Simulation summary

* Zr4GeAs (P4/mcc): r2SCAN Zr-4d N(EF) per eV per Zr atom 0.41, Ge-4s N(EF) per eV per Ge atom 0.006, Ge-4p N(EF) per eV per Ge atom 0.073, As-4s N(EF) per eV per As atom 0.008, As-4p N(EF) per eV per As atom 0.090
* La₆Sn₂Te₃Se (C2/m, #12): r2SCAN+rVV10 Se-4p N(EF) per eV per Se atom 0.037
* HfTaIr₂ (P4/mmm, #123): r2SCAN Hf-5d N(EF) per eV per Hf atom 0.61, Ta-5d N(EF) per eV per Ta atom 1.05, Ir-5d N(EF) per eV per Ir atom 0.38
* Sr₂IrAu₃Ga₄ (P4̄m2, #115): r2SCAN Sr-4d N(EF) per eV per Sr atom 0.43, Ir-5d N(EF) per eV per Ir atom 0.83, Au-5d N(EF) per eV per Au atom 0.12, Ga-4s N(EF) per eV per Ga atom 0.042, Ga-4p N(EF) per eV per Ga atom 0.47
* Mg₄Zn₃ (R3̄, #148): r2SCAN Zn-3d N(EF) per eV per Zn atom 0.004
* CaRh2Ga2 (I4/mmm): r2SCAN Ca-3d N(EF) per eV per Ca atom 0.13, Rh-4d N(EF) per eV per Rh atom 0.19, Ga-4s N(EF) per eV per Ga atom 0.027, Ga-4p N(EF) per eV per Ga atom 0.29
* Cs₂TlF₆ (Fm3̄m, #225): r2SCAN Tl-6s N(EF) per eV per Tl atom 0.00, Tl-6p N(EF) per eV per Tl atom 0.002, F-2p N(EF) per eV per F atom 1.12
* Zr₂VCo₂ (Immm, #71): r2SCAN Zr-4d N(EF) per eV per Zr atom 0.80, V-3d N(EF) per eV per V atom 0.96, Co-3d N(EF) per eV per Co atom 0.50
* Ba₃Mg₂Ag₇ (R3̄m, #166): r2SCAN Ba-5d N(EF) per eV per Ba atom 0.82, Ag-4d N(EF) per eV per Ag atom 0.025
* Y₅Sb₂P (Pnma, #62): r2SCAN+rVV10 Y-4d N(EF) per eV per Y atom 0.72, Sb-5s N(EF) per eV per Sb atom 0.005, Sb-5p N(EF) per eV per Sb atom 0.058, P-3p N(EF) per eV per P atom 0.068
* Mg₂Ni₃Ga (R3̄m, #166): r2SCAN Ni-3d N(EF) per eV per Ni atom 0.44, Ga-4s N(EF) per eV per Ga atom 0.039, Ga-4p N(EF) per eV per Ga atom 0.27
* eta2-CuAl (C2/m, #12): r2SCAN Cu-3d N(EF) per eV per Cu atom 0.059, Al-3p N(EF) per eV per Al atom 0.22
* Ta₁₁W (Cmmm, #65): r2SCAN Ta-5d N(EF) per eV per Ta atom 1.01, W-5d N(EF) per eV per W atom 0.62
* Ca₂AgAtO₆ (R3, #146): r2SCAN Ag-4d N(EF) per eV per Ag atom 0.27, Ca-3d N(EF) per eV per Ca atom 0.003, At-6p N(EF) per eV per At atom 0.002, O-2p N(EF) per eV per O atom 0.048
* NbAu₂ (P6/mmm, #191): r2SCAN Nb-4d N(EF) per eV per Nb atom 0.64, Au-5d N(EF) per eV per Au atom 0.057
* RuCuZnGa (F4̄3m, #216): r2SCAN Ru-4d N(EF) per eV per Ru atom 0.79, Cu-3d N(EF) per eV per Cu atom 0.13, Zn-3d N(EF) per eV per Zn atom 0.015, Ga-4s N(EF) per eV per Ga atom 0.037, Ga-4p N(EF) per eV per Ga atom 0.32
* Ni₄Pd (Immm, #71): r2SCAN Ni-3d N(EF) per eV per Ni atom 1.25, Pd-4d N(EF) per eV per Pd atom 0.58
* Co₂ZnGa₂ (P4/mbm, #127): r2SCAN Co-3d N(EF) per eV per Co atom 0.40, Zn-3d N(EF) per eV per Zn atom 0.005, Ga-4s N(EF) per eV per Ga atom 0.021, Ga-4p N(EF) per eV per Ga atom 0.14
* NaReBr₆ (C2/m, #12): r2SCAN+rVV10 Re-5d N(EF) per eV per Re atom 1.58, Br-4p N(EF) per eV per Br atom 0.35
* Sc₂BC₂ (I4/mmm, #139): r2SCAN Sc-3d N(EF) per eV per Sc atom 0.55, B-2p N(EF) per eV per B atom 0.29, C-2p N(EF) per eV per C atom 0.13
* LaFeGa₃ (Pm3̄m, #221): r2SCAN La-5d N(EF) per eV per La atom 0.42, La-4f N(EF) per eV per La atom 0.066, Fe-3d N(EF) per eV per Fe atom 0.62, Ga-4s N(EF) per eV per Ga atom 0.012, Ga-4p N(EF) per eV per Ga atom 0.15
* Cu₁₅Al₄Sn (P4/mmm, #123): r2SCAN Cu-3d N(EF) per eV per Cu atom 0.082, Al-3p N(EF) per eV per Al atom 0.46, Sn-5s N(EF) per eV per Sn atom 0.057, Sn-5p N(EF) per eV per Sn atom 0.44
* Cs2Co3FeF12 (R-3m): r2SCAN+U Co-3d N(EF) per eV per Co atom 0.67, Fe-3d N(EF) per eV per Fe atom 0.002, F-2p N(EF) per eV per F atom 0.036
* Cu₂Co₃PdSe₈ (R3m, #160): r2SCAN Cu-3d N(EF) per eV per Cu atom 0.34, Co-3d N(EF) per eV per Co atom 0.50, Pd-4d N(EF) per eV per Pd atom 0.61, Se-4p N(EF) per eV per Se atom 0.51